First-principles data

Calculations on beta-SrAl2O4 (space group P63, no. 173) with r2SCAN yield an average linear thermal expansion coefficient at 100 K of 2.4 ppm/°C, an average linear thermal expansion coefficient at 200 K of 4.3 ppm/°C, an average linear thermal expansion coefficient at 300 K of 5.5 ppm/°C, an average linear thermal expansion coefficient at 400 K of 6.2 ppm/°C, an average linear thermal expansion coefficient at 500 K of 6.7 ppm/°C and an average linear thermal expansion coefficient at 700 K of 7.1 ppm/°C.
With r2SCAN, we obtain for Ga7AlP8 (space group F-43m) an average linear thermal expansion coefficient at 100 K of 1.3 ppm/°C, an average linear thermal expansion coefficient at 200 K of 3.9 ppm/°C, an average linear thermal expansion coefficient at 300 K of 5.1 ppm/°C, an average linear thermal expansion coefficient at 400 K of 5.6 ppm/°C, an average linear thermal expansion coefficient at 500 K of 5.9 ppm/°C and an average linear thermal expansion coefficient at 700 K of 6.1 ppm/°C.
Calculations on β-HfMo2O8 with r2SCAN yield an average linear thermal expansion coefficient at 1000 K of 7.8 ppm/°C.
With r2SCAN, we obtain for Fe3Co4Al (space group P4/mmm, no. 123) an average linear thermal expansion coefficient at 100 K of 3.7 ppm/°C, an average linear thermal expansion coefficient at 200 K of 7.4 ppm/°C, an average linear thermal expansion coefficient at 300 K of 8.5 ppm/°C, an average linear thermal expansion coefficient at 400 K of 8.9 ppm/°C, an average linear thermal expansion coefficient at 500 K of 9.2 ppm/°C and an average linear thermal expansion coefficient at 700 K of 9.3 ppm/°C.
Calculations on CoB (space group Pnma, no. 62) with r2SCAN yield an average linear thermal expansion coefficient at 1000 K of 10.2 ppm/°C.
With r2SCAN, we obtain for Hf3TiO8 (space group P-1) an average linear thermal expansion coefficient at 100 K of 4.4 ppm/°C, an average linear thermal expansion coefficient at 200 K of 7.4 ppm/°C, an average linear thermal expansion coefficient at 300 K of 8.8 ppm/°C, an average linear thermal expansion coefficient at 400 K of 9.5 ppm/°C, an average linear thermal expansion coefficient at 500 K of 9.9 ppm/°C and an average linear thermal expansion coefficient at 700 K of 10.3 ppm/°C.
With r2SCAN, we obtain for MoRu7 (space group P-6m2, no. 187) an average linear thermal expansion coefficient at 1000 K of 6.9 ppm/°C and an average linear thermal expansion coefficient at 1300 K of 7.0 ppm/°C.
With r2SCAN, we obtain for BaTe2O6 (space group Cmcm) an average linear thermal expansion coefficient at 100 K of 9.4 ppm/°C, an average linear thermal expansion coefficient at 200 K of 12.1 ppm/°C, an average linear thermal expansion coefficient at 300 K of 13.5 ppm/°C, an average linear thermal expansion coefficient at 400 K of 14.2 ppm/°C, an average linear thermal expansion coefficient at 500 K of 14.6 ppm/°C and an average linear thermal expansion coefficient at 700 K of 15.0 ppm/°C.